transition-state theory on rev-vdW-DF2//r²SCAN+rVV10 gives H2O adsorbed on a full inhibitor layer of HCOOH (bound by HCOOH + OH* → CHO2* + H2O; 6.7 per nm²) on amorphous HfO2 surface bearing 6.7 OH groups per nm² (1.19 nm² cell, gas at 10 Pa) (remark: r2SCAN+rVV10 missed its lab check on layers' densities and losses; one patch of a glass that a learned potential made) a log10 of the fractional coverage of physisorbed or chemisorbed intact molecules in equilibrium with the gas at 250 °C, not counting reactions of -7.0.
transition-state theory on optB88-vdW//r²SCAN+rVV10 gives tris(dimethylamino)silane adsorbed on a full inhibitor layer of butanethiol (bound by BuSH → C4H9S* + ½ H2; 6.1 per nm²), less one molecule per cell, on pristine W(110) (1.48 nm² cell, gas at 10 Pa) (remark: not checked against measurements; the reference layer relaxed to a lower form; with estimated vibrations) a log10 of the fractional coverage of physisorbed or chemisorbed intact molecules in equilibrium with the gas at 250 °C, not counting reactions of -7.9.
transition-state theory on rev-vdW-DF2//r²SCAN+rVV10 predicts that H2 adsorbed on a full inhibitor layer of butanoic acid (bound by nPrCOOH + OH* → C4H7O2* + H2O; 3.4 per nm²) on amorphous SiO2 surface bearing 4.1 OH groups per nm² (1.45 nm² cell, gas at 10 Pa) (remark: r2SCAN+rVV10 missed its lab check on layers' densities and losses; one patch of a glass that a learned potential made; the slab has a lower form) has a log10 of the fractional coverage of physisorbed or chemisorbed intact molecules in equilibrium with the gas at 250 °C, not counting reactions of -7.3.
transition-state theory on rev-vdW-DF2//r²SCAN+rVV10 predicts that H2O adsorbed on a full inhibitor layer of butanal (bound by butanal → C4H7O* + ½ H2; 5.6 per nm²) on clean TiN(100) surface (1.78 nm² cell, gas at 10 Pa) (remark: r2SCAN+rVV10 missed its lab check on layers' densities and losses; includes a rearrangement of the surface) has a log10 of the fractional coverage of physisorbed or chemisorbed intact molecules in equilibrium with the gas at 250 °C, not counting reactions of -3.5.